We ran RPBE + Boltzmann transport on Pt2CdZn in P4/mmm (remark: the same calculation in r2SCAN missed its lab check) and found that its electrical resistivity due to phonon scattering at 373 K, current along a is 5.95 μΩ-cm, its phonon-limited electrical resistivity along c at 373 K is 4.01 μΩ-cm and its direction-averaged phonon-limited resistivity at 373 K is 5.12 μΩ-cm.